First-principles data

Formula & Symmetry & System & Method & Remark & Substitution energy E_sub [eV] \\
\hline
GaIn5As3Sb3 & #25 & Sn-for-In substitution (site 5 of 5), 1 out of 10 & r2SCAN & - & 1.0 \\
o-hafnium dioxide & #29 & F-for-O substitution (4-fold site), 1 out of 16 & HSE06 & doubtful: it includes the strain energy of another functional's geometry & 2.7 \\
LaPtAs & P63/mmc & Al substituting for Pt, 1 in 8 & HSE06 & - & 2.2 \\
GaZn2CuY4 & #166 & Hg-for-Zn substitution, 1 out of 8 & PBEsol & - & -0.4 \\
CaSrBa2 & #123 & La-for-Sr substitution, 1 out of 8 & r2SCAN & - & 0.5 \\
CdCaRb2F6 & #225 & Hg-for-Cd substitution, 1 out of 4 & r2SCAN+D3(BJ)-ATM & - & 2.8 \\
CdI2 & P-3m1 & In substituting for Cd (site 3 of 3), 1 in 12 & LDA & - & 0.5 \\
2H-CuAlO2 & P63/mmc & Mn substituting for Cu, 1 in 8 & r2SCAN & - & -0.3 \\
GaInTi2 & #123 & W-for-Ti substitution, 1 out of 16 & HSE06 & doubtful: it includes the strain energy of another functional's geometry & 1.5 \\
In3GaAs4 & Pmm2 & Al substituting for In (site 2 of 2), 1 in 12 & PBEsol & - & -0.4 \\
VCuMgO4 & #63 & S-for-O substitution (4-fold site), 1 out of 16 & WC & doubtful: it includes the strain energy of another functional's geometry & 3.1 \\
AgInSe2 & R-3m & Sc substituting for In, 1 in 7 & TM & doubtful: it includes the strain energy of another functional's geometry & -2.8 \\
AuYO & #129 & Ta-for-Y substitution, 1 out of 8 & N12 & - & 3.1 \\
rock-salt titanium monocarbide & #225 & Pd-for-Ti substitution, 1 out of 16 & HSE06 & - & 5.2 \\
potassium tritelluride & #62 & Rb-for-K substitution, 1 out of 24 & r2SCAN+rVV10 & doubtful: it includes the strain energy of another functional's geometry & 0.0 \\
Ga3In3As4Sb2 & #25 & Sn-for-Sb substitution (next to 4 In), 1 out of 4 & rev-vdW-DF2 & doubtful: it includes the strain energy of another functional's geometry & 0.5 \\
GaCo3 & #225 & Ir-for-Co substitution (next to 8 Co), 1 out of 24 & GAM & doubtful: it includes the strain energy of another functional's geometry & 0.2 \\
Sn2La6Te3S & #2 & Hf-for-La substitution (next to 2 S, 1 Sn and 3 Te), 1 out of 18 & r2SCAN & - & 3.3 \\
Sb2S2Se & #160 & Cl-for-Se substitution, 1 out of 7 & rev-vdW-DF2 & - & -0.2 \\
AlPd9V2 & #123 & Ta-for-vanadium substitution, 1 out of 8 & BEEF-vdW & doubtful: it includes the strain energy of another functional's geometry & -1.1 \\
VNbO4 & P2/c & N substituting for O (next to 2 Nb and 1 V), 1 in 16 & r2SCAN & - & 3.4 \\
NiMn2O8 & - & Ru-for-Mn substitution in a sheet, 1 out of 6 & r2SCAN & - & 2.1 \\
WNb3Si2C6 & #156 & Sn-for-Si substitution (site 1 of 2), 1 out of 6 & vdW-DF3-opt2 & doubtful: it includes the strain energy of another functional's geometry & 1.3 \\
CuRa2PoO6 & #225 & Se-for-Po substitution, 1 out of 4 & BEEF-vdW & doubtful: it includes the strain energy of another functional's geometry & 1.0 \\
GaMnGe & #129 & Al-for-Ge substitution, 1 out of 8 & HSE06 & doubtful & -0.1 \\
InSe & Pmmn & Cd substituting for In (6-fold site), 1 in 12 & HSE06 & doubtful: it includes the strain energy of another functional's geometry & 0.0 \\
SnTl2MgS4 & #121 & Ga-for-Sn substitution, 1 out of 4 & HSE06 & - & 0.5 \\
Al2GaInO6 & #148 & Cd-for-In substitution, 1 out of 4 & PBEsol & - & 2.9 \\
ZrHf2S4Se2 & #156 & Te-for-Se substitution (next to 3 Hf), 1 out of 8 & PET-OMat-S (machine-learned potential) & doubtful: it includes the strain energy of another functional's geometry & 0.8 \\
GeSi7 & #166 & Sb-for-Ge substitution, +0.8% biaxial strain in the (0001) plane (cubic {111}), 1 in 4 substituted & SevenNet-l3i5 (machine-learned potential) & - & 0.1 \\
Au2YSi2 & #139 & Sn-for-Si substitution, 1 out of 10 & HSE06 & doubtful: it includes the strain energy of another functional's geometry & 0.6 \\
black phosphorus & #64 & Br on a lattice site, 1 out of 24 & rev-vdW-DF2 & - & 1.7 \\